First-principles data

## orthorhombic Ag2Pd2Y3 (space group Cmmm, #65)
r2SCAN meta-GGA results
volume: 22.3 Å³ per atom

## tetragonal PuSF (space group P4/nmm, #129)
r2SCAN meta-GGA results
colour CIELAB (L*): 49
colour CIELAB (a*): -1
colour CIELAB (b*): -3
colour CIELAB (C*): 3

## orthorhombic ordered Mg0.5Zn0.5Se (space group Pmn21, #31)
r²SCAN+rVV10 results
elastic constant (C44): 31.9 GPa
elastic constant (C55): 30.8 GPa
elastic constant (C66): 12.7 GPa

## rhombohedral IrNi2MgO6 (space group R3, #146)
r²SCAN+U results
formation energy: -1.43 eV per atom